{"formula": "Sr₂BaNa₃P₃", "sg": "Amm2", "xc": "MACE-MPA-0 (machine-learned potential)", "ΔEf [eV per atom]": -0.80}
{"formula": "SnGe₂Si₉", "sg": "P31m", "xc": "MACE-MPA-0 (machine-learned potential)", "ΔEf [eV per atom]": 0.04}